Computed values

| Compound | Space group | System | Functional | Result |
|---|---|---|---|---|
| Zr3IrCo2 | P-3m1 | - | GGA-PBEsol | net magnetization 0.3 μB/atom |
| Ti-Ga compound TiGa7 | Fm-3m | biaxially strained by +0.5% in the (001) plane | GGA-PBEsol | volume per atom 17 Å³ per atom |